WMoN2 in Pmm2
functional: DFT-PBEsol
electronic density of states near the Fermi level (within about 0.2 eV): 0.510 states/eV per atom

PbSiGe2 in Pmm2, +0.8% uniaxial strain along [100]
functional: DFT-PBEsol
electronic density of states near the Fermi level (within about 0.2 eV): 0.075 states/eV per atom
energy relative to the unstrained structure: 0.417 meV/atom
longitudinal stress in uniaxial tension (+) or compression (−): 0.655 GPa